Calculated properties

r²SCAN gives SrPbHf2O6 (Amm2) an average electron effective mass of 0.77 m_e.
r²SCAN gives ZnIn2O4 (Pnma) a mean atomic volume of 13 A^3/atom.
GW (G0W0 from PBE) predicts that ordered GaSe0.75S0.25 (R3m) (+1.6% equibiaxial strain in (0001)) has a computed direct gap E_g,dir of 1.389 eV.
HSE06@PBE gives ordered W0.5Mo0.5O3 (P4cc) (under 2.5 GPa) a computed energy gap of 2.5 eV.
LDA gives Co5Al2Cu (P3m1) a magnetic moment of 0.7 μB per atom.
PBEsol gives Ti2CrMoAl12 (P4/mmm) (+0.75% uniaxial strain parallel to [100]) a c of 16.70 Å, a ρ_calc of 3.913 g/cm3, an average nearest-neighbor distance ⟨d_NN⟩ of 2.685 Å, a shortest Mo–X distance (X in the first shell) of 2.685 Å, a maximum distance from Mo to its first-shell neighbors of 2.855 Å and a ⟨ε_⊥⟩ of -0.216 %.
HSE06@PBE predicts that a two-dimensional structure of Mo3S4Se2 (-0.5% equibiaxial in-plane strain) has a computed direct gap E_g,dir of 2.421 eV.
PBE+U predicts that ordered K1.5Na0.5CrO4 (P-3m1) (remark: doubtful) has a hole conductivity effective mass (directional harmonic mean) of 4.578 m_e.
CHGNet 0.3.0 (machine-learned potential) gives C15 HfZn2 (Fd-3m) a bulk modulus K of 85 GPa.
PBEsol predicts that LaRh3Ga2 (P6/mmm) has an a-axis lattice constant of 5.572 Å, a c of 3.821 Å, a ρ_calc of 9.487 g/cm3, an average nearest-neighbor distance ⟨d_NN⟩ of 2.618 Å, a shortest Ga–X distance (X in the first shell) of 2.498 Å and a maximum distance from Ga to its first-shell neighbors of 2.498 Å.
PBE gives LaTaP2Cl2 (R-3m) (under 6 GPa) a mean atomic volume of 21 A^3/atom.
PBE gives PbAu2ZrSe4 (Imm2) an E_form of -0.4 eV per atom.